Within r2SCAN, the B_Si-As_Si complex in diamond cubic elemental silicon [Fd-3m] (charge 0, C3v symmetry, local vibrational mode: the 2nd highest of 2) (remark: less sure, as it changed much in a smaller cell) is found to have an isotopic shift Δν in the harmonic approximation (¹⁰B relative to ¹¹B at the B atom of the defect) of 15.1 1/cm.
The Vac_Zn-N_O complex in indium gallium zinc oxide [P2/m] (Ga and Zn ordered in rows, charge -2, spin 1/2, on the O site with 2 Ga and 2 Zn at a mean 2.03 Å, about Cs symmetry, nucleus: O with 2 Ga at 1.82 Å and 1 Zn at 2.15 Å, 3.09 Å from the atom with the most spin) was studied in PBEsol on HSE06 geometries, where its ¹⁷O isotropic hyperfine coupling constant equals -2.64 MHz, its ¹⁷O anisotropic HFCC A_aniso (A∥ = A_iso + 2A_aniso) equals -1.98 MHz, its electric quadrupole interaction constant eQV_zz/h of O-17 equals -5.23 MHz and its ∫(ρ↑ − ρ↓) dV over the atom's Voronoi cell equals 0.011 electrons.
Within ωB97M-V/SMD//B3LYP-D4, the third intermediate in the aqueous cleavage of the Si-N bond of Si(NH2)F2-N(SiH3)2 (a cluster model of silicon nitride) by water (helped by H3PO4) (3 further explicit waters, etchant at 1 mol/L, associative path; at this point: adduct) is found to have a Si-N Wiberg bond order (bond to the leaving group) of 0.62, a charge of the central Si in Knizia's intrinsic atomic orbital scheme of 1.85 e and an IAO charge on the leaving N of -1.33 e.
Within transition-state theory on HSE06-D3(BJ)//r2SCAN+rVV10 with a ωB97M-V cluster correction, the etch step (*N)2(*NH)SiF + HF(g) + HF(g) → (*N)2SiF2···*NH2 + HF(g) (HF adding across the Si-N back bond (to *NH), with a second HF as the proton's relay) on F/NH-terminated β-Si3N4(0001) (6.0 F/nm², 6.0 NH/nm²) (cell area 1.50 nm²) (remark: r2SCAN+rVV10 missed its lab check on barriers; a lower path may exist) is found to have a log10 k (k in s⁻¹, reaction from the adsorbed state, 25 °C) of -8.6, a log10 k (k in s⁻¹, reaction from the adsorbed state, 250 °C) of -0.6 and a log10 k (k in s⁻¹, reaction from the adsorbed state, 600 °C) of 3.5.